Simulation summary

Q: What does PET-OMAD-S (machine-learned potential) give for the (001) surface of AuSn₄Sb (C2/c) (5.9 Å film)?
A: The surface energy is 0.28 J/m².

Q: What does MS0 give for the (110) surface of BaSrTe2 (P4/mmm) (17.0 Å film)?
A: The surface energy is 0.27 J/m².

Task: estimate the TM result for the (110) surface of RuWO₅ (Amm2) (4.0 Å film) (remark: doubtful: it includes the strain energy of another functional's geometry).
Answer: surface energy 1.05 J/m²

Task: estimate the r2SCAN result for the (001) surface of WV₂O₆ (P4₂/mnm) (17.2 Å film) (remark: doubtful: it includes the strain energy of another functional's geometry).
Answer: surface energy 1.74 J/m²

Q: What does TM give for the (110) surface of FeCoNi₃ (I4mm) (6.9 Å film) (remark: doubtful: it includes the strain energy of another functional's geometry)?
A: The surface energy is 2.93 J/m².

Task: estimate the HISS result for the (110) surface of Sc₄ZrRu₅ (P4/mmm) (4.5 Å film) (remark: doubtful: it includes the strain energy of another functional's geometry).
Answer: surface energy 2.34 J/m²

Task: estimate the optB88-vdW result for the (110) surface of CaZnSn (F4̄3m) (4.7 Å film) (remark: doubtful: it includes the strain energy of another functional's geometry).
Answer: surface energy 0.83 J/m²

Task: estimate the BLYP result for the (110) surface of TaPt₂ (Immm) (11.4 Å film) (remark: doubtful: it includes the strain energy of another functional's geometry).
Answer: surface energy 0.88 J/m²

Task: estimate the PBEsol result for the (110) surface of MoAl (Fd3̄m) (8.7 Å film).
Answer: surface energy 2.27 J/m²

Q: What does PBEsol give for the (101̄0) surface of Pt₂PdSn₆ (P3̄m1) (3.9 Å film)?
A: The surface energy is 0.93 J/m².

Task: estimate the PET-OMat-S (machine-learned potential) result for the (010) surface of TiCoNi2Al2 (Cmmm) (18.6 Å film).
Answer: surface energy 1.38 J/m²

Q: What does r2SCAN give for the (101) surface of Ba₂Cu₃BiO₆ (P4/mmm) (7.3 Å film)?
A: The surface energy is 0.76 J/m².

Q: What does PBEsol give for the (101) surface of TiNb₄Ge₃ (I4/mcm) (6.7 Å film)?
A: The surface energy is 2.14 J/m².

Q: What does HSE06 give for the (100) surface of SrCa₄Au₂ (P2₁/m) (7.6 Å film) (remark: doubtful: it includes the strain energy of another functional's geometry)?
A: The surface energy is 0.55 J/m².

Q: What does HSE06 give for the (001) surface of CdSnO₃ (Pnma) (11.0 Å film)?
A: The surface energy is 1.21 J/m².

Q: What does optPBE-vdW give for the (112̄0) surface of InAl₃P₃Sb (R3m) (8.1 Å film) (remark: doubtful: it includes the strain energy of another functional's geometry)?
A: The surface energy is 0.72 J/m².